Calculated properties

- T′-phase CuNd2O4: vdW-DF-cx (remark: the same as without the splitting, since it is a metal in vdW-DF-cx) highest zone-center phonon frequency with LO-TO splitting 511 cm-1
- Ta4AlC3 in P63/mmc: rev-vdW-DF2 (remark: the same as without the splitting, since it is a metal in rev-vdW-DF2) highest zone-center phonon frequency with LO-TO splitting 679 cm-1
- Ti3AlC2 in P63/mmc: DFT (LDA) (remark: the same as without the splitting, since it is a metal in LDA) highest zone-center phonon frequency with LO-TO splitting 685 cm-1
- K2NiF4-type TiSr2O4: DFT-PBE highest zone-center phonon frequency with LO-TO splitting 688 cm-1
- inverse spinel NiFe2O4 in Imma: HSEsol highest zone-center phonon frequency with LO-TO splitting 731 cm-1
- CuCrO2 (copper chromium oxide) in R-3m: r2SCAN+D3 (remark: with HSE06's ε∞) highest zone-center phonon frequency with LO-TO splitting 779 cm-1
- URu2Si2 (uranium ruthenium silicide) in I4/mmm: revPBE (remark: the same as without the splitting, since it is a metal in revPBE) highest zone-center phonon frequency with LO-TO splitting 429 cm-1
- pyrochlore Zr2Nd2O7: DFT (LDA) highest zone-center phonon frequency with LO-TO splitting 758 cm-1